Task: estimate the r2SCAN result for W diffusion by exchange with a vacancy in Ti5Si3 (space group P63/mcm, #193) (replacing titanium, with a titanium-site vacancy as its partner) (remark: not checked against measurements; activation energies built on it missed their lab check).
Answer: migration barrier E_m (∥ [001]) 3.20 eV, upper limit on the migration energy for diffusion in all three dimensions 4.58 eV and energy of the highest solute–vacancy exchange transition state above the lowest-energy solute–vacancy pair 3.15 eV

Task: estimate the HSE06 on r2SCAN geometries result for an O atom (bonded to 4 In at 2.13 to 2.20 Å) in a-In2O3 (quenched sample no. 2, free of defects) (remark: such values missed their lab check; a learned potential made the glass).
Answer: ¹⁷O NMR quadrupolar coupling parameter C_Q -2.02 MHz

Q: What does HSE06 give for an O vacancy with added F near the interface of amorphous Al2O3 on amorphous InGaZn4O7 (2.2 Å into the amorphous InGaZn4O7 from interface 1) (remark: one site in one model; not checked against measurements)?
A: The dissociation energy for release of a free F atom, defect charge q = +1 in both initial and final states is 6.04 eV and the F binding energy with E_F at the conduction band edge of a-InGaZn4O7 (free-atom reference, positive = bound) is 5.20 eV.

Task: estimate the r2SCAN-D4/SMD//B3LYP-D4 result for the aqueous-phase reaction of HF with the cyclic silicon nitride cluster Si(NH2)2NH(SiH2NH)3 that breaks the Si–N bond of Si(NH2)2-NH (3 additional explicit water molecules, 1 M etchant, associative mechanism) (remark: this method missed its lab check; the change with temperature is unreliable; probably overstates the barrier, as another protonated group would leave first; ωB97M-V's Si-N barriers are far below those from measured etch rates).
Answer: log10 of the Eyring rate constant per bond (s⁻¹) at 80 °C and 1 M etchant 5.0

Q: What does r2SCAN (VASP) give for Si-site Ge at the (111) ESF in Si (space group Fd-3m, #227) (charge state 0) (remark: not checked against measurements)?
A: The ΔE_seg (site adjacent to the fault plane, nearest position, negative = segregation favored) is 0.006 eV and the E_seg at the most stable site near the fault, negative for binding is -0.014 eV.

Task: estimate the ωB97X-D3(BJ) result for gaseous ReMe⁺ (sextet, cation of: methylrhenium).
Answer: net Hirshfeld charge on the Re atom 0.91 e, methyl ligand Hirshfeld charge q(Me) 0.09 e, Hirshfeld N_α − N_β for the Re atom 4.88 and methyl Hirshfeld spin population 0.12

Task: estimate the ωB97X-D3(BJ) result for the reactant complex of the gas-phase abstraction Ir(EtCp)(chd) + OH → Ir(cyclo[C(CHCH3)CHCHCHCH])(chd) + H2O (doublet; chd: 1,3-cyclohexadiene).
Answer: entropy minus the summed entropies of the isolated reactants, all at 1 bar and 298 K -137.9 J/(mol K), length of the extra iridium-oxygen bond connecting the two reaction partners 2.06 Å, Mayer bond order of the additional Ir–O bond between the two reactants 0.82, Hirshfeld partial charge summed over the first reactant's atoms 0.28 e and spin density summed over the first reactant's atoms 0.90

Q: What does r2SCAN+rVV10 give for the reaction [C4H10O2Si]H* + MoO2Cl2 → [C4H10O2Si]MoO2Cl* + HCl at a full inhibitor layer of butyltrihydroxysilane (bound by Si(nBu)(OH)3 + H* → SiC4H11O2* + H2O; 2.8 per nm²) on a-SiO2 slab with 4.1 surface OH per nm² (1.45 nm² supercell) (remark: not checked against measurements; one patch of a glass that a learned potential made; the slab has a lower form)?
A: The TS energy relative to separated reactants is -0.31 eV, the barrier height measured from the adsorbed state is 0.75 eV, the E(adsorbed products) − E(separated reactants) is -0.48 eV and the reaction energy from the separated reactants to the separated products is -0.17 eV.

Q: What does rev-vdW-DF2 give for Ta in place of one Si atom 0.4 Å below the Si-terminated TaSi2(10-12) surface?
A: The signed vertical distance of Ta above the clean slab's top atoms is -0.10 Å, the off-centre displacement of the tantalum atom is 0.28 Å, the r(Ta–nearest Si) is 2.64 Å, the distance d(Ta–Ta) to the nearest Ta is 2.75 Å, the Bader charge on Ta is 0.37 e and the maximum displacement of the host atoms is 0.45 Å.

Task: estimate the r2SCAN result for a dangling bond on an N atom bonded to two Si atoms close to the interface of nitrided SiO2 with Si(001) (1.9 Å into the amorphous SiO2 from interface 2, total charge -1, reaction: N-H → bare N + H in a nearby bond) (remark: one path at one site in one model; not checked against measurements).
Answer: energy of the transition state relative to the neutral passivated site alone and an electron at the conduction edge of Si 3.42 eV

Q: What does ωB97X-D3(BJ) give for gaseous Hf(OiPr)3 (name: triisopropoxohafnium)?
A: The ZPVE is 8.019 eV.

Q: What does HISS give for Pt on Si's site in 4H-SiC (space group P63mc) (on the hexagonal site of Si, net spin 1 μB at charge +1 and 2 μB at charge 0) (remark: the spin is unsure; this method missed its lab check)?
A: The (+1/0) charge transition level above the VBM is 1.33 eV and the (+1/0) charge transition level below the CBM is 2.35 eV.

Q: What does PBEsol on rescaled r2SCAN geometries give for a freestanding 1.11 nm thick membrane with (100) surface orientation, made of IrSi (space group Pnma, #62) (atomic layers: 12, termination: Si on Ir (both faces), unrelaxed first interlayer spacing: 1.00 Å, temperature: 300 K, current direction: [010]) (remark: not checked against measurements)?
A: The ballistic Landauer conductance per width is 8.91 G₀/nm, the conductance per unit cross-section in the ballistic limit is 0.624 ×10¹⁵ S/m², the ballistic conductance per area normalized to the bulk value is 0.901 and the σ/σ_bulk in the constant relaxation time approximation with τ = τ_bulk is 0.641.

Task: estimate the r2SCAN-D4//ωB97X-D3(BJ) result for the gas-phase dissociation Ru(EtCp)Me(CO)2 → RuMe(CO)2 + EtCp (remark: not checked against measurements).
Answer: bond strength (BDE, 0 K) 4.04 eV

Task: estimate the r2SCAN result for the Si-P pair (Si on Cu's site and P on Cu's site) in Cu (space group Fm-3m) (108-site supercell, 2.89 Å apart, on lattice sites 2.53 Å apart, sharing 4 host neighbours).
Answer: change in relaxation volume upon pair formation 0.9 Å3, maximum host-atom displacement 0.06 Å, Bader charge on Si 0.14 e, minimum Si-Cu distance 2.42 Å, off-center displacement of Si 0.16 Å and Bader charge on P -0.56 e

Task: estimate the r2SCAN+rVV10//rev-vdW-DF2 result for AlH(CH2CHCH2)* dissociation into AlH* and CH2CHCH2* on the Al/Ir-terminated IrAl(110) surface (remark: this method puts whole depositions too far uphill).
Answer: ΔE of reaction with adsorbates at infinite separation -0.16 eV

Task: estimate the LDA result for polar orthorhombic (Pca21) ZrO2 with In on 6.25% of the cation sites and compensating vacancies on 1.56% of the O sites ((001) film at +2% biaxial strain, one quasi-random Zr30In2O63 cell) (remark: not checked against measurements).
Answer: mean static dielectric constant at fixed strain 26.2, static relative permittivity ε_r along the film normal at constant strain 27.5, mean high-frequency relative permittivity 5.44, low-frequency dielectric constant along [100], the long axis, at constant strain 22.1, static dielectric constant along b at fixed strain 29.0 and static dielectric constant parallel to the polarization axis c at constant strain 27.5

Task: estimate the r2SCAN+rVV10//rev-vdW-DF2 result for HCl adsorbed on W(110) (remark: the same calculation in rev-vdW-DF2 missed its lab check).
Answer: surface binding energy of the adsorbate, E_b (negative if bound) -0.43 eV

Q: What does transition-state theory on rev-vdW-DF2//r2SCAN+rVV10 give for bis(cyclopentadienyl)dihydridomolybdenum adsorbed on a full inhibitor layer of acetylacetone (enol) (bound by Hacac → C5H7O2* + ½ H2; 3.3 per nm²) on Mo (110), bare (at a gas pressure of 10 Pa, in a 1.54 nm² simulation cell) (remark: not checked against measurements; with estimated vibrations)?
A: The log10(equilibrium coverage) of the molecularly adsorbed species at 250 °C, as a fraction of sites and with reactions neglected is -8.9.

Task: estimate the r2SCAN result for H interstitial in 5:1:6 (In:Ga:Zn) amorphous In-Ga-Zn oxide (charge -1, H coordinated by 2 Zn (1.67 Å, 1.72 Å), nearest-neighbour O of H at 2.71 Å) (remark: a learned potential made the glass; this method's wavenumbers just missed their lab check).
Answer: maximum harmonic vibrational wavenumber of H 1537 cm^-1 and Bader charge of H -0.44 e

Q: What does r2SCAN+rVV10 give for lanthanum-doped wurtzite Al0.67Sc0.33N (8.33% of cation sites) (uniform switching path through layered-hexagonal, (0001) film, ε_biax = 0%, one quasirandom Al28Sc16La4N48 cell) (remark: this method missed its lab check; real films switch at far lower fields)?
A: The forward-switching intrinsic E_c, from the steepest gradient of the energy–polarization path is 26.6 MV/cm and the intrinsic E_c from the steepest slope of the path (backward) is 27.0 MV/cm.

Q: What does HSE06 (relaxed in HSE06) give for amorphous InGaZnO4 (quenching rate = 3 K/ps) with one O atom replaced by N (nearest neighbors of the original O atom: Ga (1.85 Å), Zn (1.96 Å), In (2.16 Å), In (2.38 Å)) (remark: a learned potential made the glass; not checked against measurements, and a related check on crystals missed; one site in one model)?
A: The reaction energy for filling the oxygen vacancy with ½N2 (charge state 0 → -1, Fermi level at the CBM, negative if favorable) is -0.36 eV and the reaction energy for filling the oxygen vacancy with ½N2 (charge state +2 → -1, Fermi level at the CBM, negative if favorable) is -2.06 eV.

Q: What does r2SCAN+rVV10 give for a Cl atom (in Cl4Ta; bonded to Ta, and to Hf of the surface) of the adsorbed product of the step O-H* + TaCl5 → O-TaCl4* + HCl on hydroxylated monoclinic HfO2(001), with 7.6 bridging OH per nm² (coverage 0.95 per nm²) (remark: the product may have lower forms)?
A: The r(Cl-Ta) is 2.47 Å, the adsorbate–surface Cl–Hf bond length is 2.73 Å and the z − z(top heavy atom of the adsorbate-free surface) is 1.2 Å.

Q: What does PBEsol give for vacancy-mediated vanadium diffusion on the Ir sublattice in fcc Ir (path: the lowest for long-range travel) (remark: a rival form or path lies close; this method missed its lab check)?
A: The lowest principal value of the elastic dipole difference, saddle point minus orientation-averaged ground state (positive = expansive) is -0.6 eV, the middle eigenvalue of ΔP = P_saddle − ⟨P_ground state⟩, with ⟨ ⟩ the average over orientations (positive for lattice expansion) is 4.7 eV and the maximum eigenvalue of the elastic dipole difference P_saddle − ⟨P_gs⟩, with ⟨ ⟩ the average over orientations (positive = expansive) is 17.3 eV.